Task: estimate the r2SCAN result for a C-on-N substitution (C_N) (site 3 of 6) in zirconium titanium niobium nitride Zr3Ti2NbN6 (P3m1) (dopant: C, 4.17%).
Answer: density of states within about 0.4 eV of the Fermi energy 0.366 states/eV per atom

Task: estimate the HSE06 result for NbMo2Se2Te4 (P3m1).
Answer: density of states within about 0.4 eV of the Fermi energy 0.423 states/eV per atom

Q: What does PBEsol give for a neutral Ni antisite on the Ge site (Ni_Ge) (9-fold site) in scandium nickel germanide Sc3Ni4Ge4 (Immm) (periodic cell with 33 atoms) (remark: doubtful: the average over energy may be far from the value at the Fermi level itself, and can even change the other way)?
A: The density of states within about 0.4 eV of the Fermi energy is 0.598 states/eV per atom.

Task: estimate the HSE06 result for an In-on-Mg substitution (In_Mg) in intermetallic BaCa2Mg (P4/mmm) (1 in every 8 substituted).
Answer: density of states within about 0.4 eV of the Fermi energy 0.969 states/eV per atom

Task: estimate the rev-vdW-DF2 result for Se substituting for B (site 4 of 4) in W3CrB4 (P1) (1 in 16).
Answer: density of states within about 0.4 eV of the Fermi energy 0.462 states/eV per atom

Q: What does optB88-vdW give for a neutral Mg antisite on the Zn site (Mg_Zn) in intermetallic MgRh2Zn (P4/mmm) (periodic cell with 32 atoms)?
A: The density of states within about 0.4 eV of the Fermi energy is 0.792 states/eV per atom.

Task: estimate the LDA result for the magnesium germanide Mg3Ge2 (P43212).
Answer: density of states within about 0.4 eV of the Fermi energy 0.328 states/eV per atom

Task: estimate the LDA result for Au substituting for Si in Ni3Si (Pm-3m) (11.1% Au).
Answer: density of states within about 0.4 eV of the Fermi energy 0.900 states/eV per atom

Q: What does PBEsol give for the zirconium titanium vanadium nitride ZrTiV2N4 (R-3m)?
A: The density of states within about 0.4 eV of the Fermi energy is 0.622 states/eV per atom, the G_VRH is 168.5 GPa, the VRH Young's modulus is 426.9 GPa, the C11 is 510.2 GPa, the C12 is 181.4 GPa and the C13 is 217.6 GPa.

Q: What does r2SCAN+rVV10 give for a Zn-on-Co substitution (Zn_Co) in intermetallic CoPdNi2 (P4/mmm) (1 in every 8 substituted)?
A: The density of states within about 0.4 eV of the Fermi energy is 1.000 states/eV per atom, the spin polarization near the Fermi level is -66.77 %, the total magnetization of the cell is 26.38 μ_B and the maximum atom-resolved spin moment is 2.062 μ_B.

Q: What does r2SCAN give for intermetallic Sr3CaAl8 (P3m1)?
A: The density of states within about 0.4 eV of the Fermi energy is 0.451 states/eV per atom.

Q: What does r2SCAN give for Re substituting for Mo in VMoC (P3m1) (25% Re)?
A: The density of states within about 0.4 eV of the Fermi energy is 0.475 states/eV per atom.

Task: estimate the r2SCAN result for the tin germanide SnGe13 (P1).
Answer: density of states within about 0.4 eV of the Fermi energy 0.025 states/eV per atom

Q: What does N12 give for Cd substituting for Ga in ScRu2Ga2 (P4/mbm) (1 in 12)?
A: The density of states within about 0.4 eV of the Fermi energy is 0.452 states/eV per atom.

Q: What does HISS give for a neutral P-on-Fe antisite in hexagonal MnFeP (P-62m) (27-atom cell)?
A: The density of states within about 0.4 eV of the Fermi energy is 0.241 states/eV per atom, the spin polarization near the Fermi level is 27.53 %, the total magnetization of the cell is 44.97 μ_B and the maximum atom-resolved spin moment is 3.902 μ_B.

Task: estimate the PBEsol result for a neutral Te-on-Ga antisite in In3Ga2Te5 (C2/m) (30-atom cell).
Answer: density of states within about 0.4 eV of the Fermi energy 0.425 states/eV per atom

Q: What does HSE06 give for intermetallic Y2Ir3Ga (P63/mmc)?
A: The density of states within about 0.4 eV of the Fermi energy is 0.441 states/eV per atom.

Task: estimate the HSE06 result for a Fe-on-Co substitution (Fe_Co) in intermetallic CoPt4 (I4/mmm) (1 in every 5 substituted).
Answer: density of states within about 0.4 eV of the Fermi energy 0.625 states/eV per atom, spin polarization near the Fermi level -15.18 %, total magnetization of the cell 17.18 μ_B and maximum atom-resolved spin moment 3.719 μ_B

Task: estimate the PBEsol result for a neutral Mo-on-Te antisite (3-fold site) in MoSn3S4Te4 (Cm) (24-atom cell).
Answer: density of states within about 0.4 eV of the Fermi energy 0.436 states/eV per atom

Task: estimate the PBEsol result for S substituting for O (2-fold site) in CdPtRh2O6 (Cmmm) (1 in 24).
Answer: density of states within about 0.4 eV of the Fermi energy 0.594 states/eV per atom

Q: What does PBEsol give for intermetallic TaW5Pt2 (P-4m2)?
A: The density of states within about 0.4 eV of the Fermi energy is 0.942 states/eV per atom and the ΔE_mix vs. Pm-3n W3Pt and Pm-3n Ta3Pt is -1.009 meV atom⁻¹.

Q: What does LDA give for a neutral S self-interstitial (S_i) in TaW3S2Se6 (P-6m2) (periodic cell with 48 atoms)?
A: The density of states within about 0.4 eV of the Fermi energy is 0.199 states/eV per atom.

Q: What does PBEsol give for Sc6SiS5 (C2/m)?
A: The density of states within about 0.4 eV of the Fermi energy is 0.426 states/eV per atom.

Task: estimate the HSE06 result for intermetallic Ta4Pt (P-1).
Answer: density of states within about 0.4 eV of the Fermi energy 0.585 states/eV per atom